First-principles data

* amorphous InGaZnO4 (cooled at 3 K/ps), O atom (bonded to 2 In and 1 Ga; 2.75 Å from the defect) at interstitial H (charge +1; as a hydroxyl; nearest metals Zn at 2.4 Å, Zn at 2.4 Å, In at 2.5 Å, Ga at 2.6 Å and Ga at 2.9 Å): DFT-r2SCAN (remark: not checked against measurements; a learned potential made the glass; includes a lasting rearrangement of the glass; without the cell's charged background, about 0.2 eV higher per unit of positive charge; with the core hole its sign may differ) O 1s BE shift (initial state only) vs. mean O BE of the defect-free film -0.57 eV, change in the atom's initial-state O 1s binding energy on introducing the defect 0.04 eV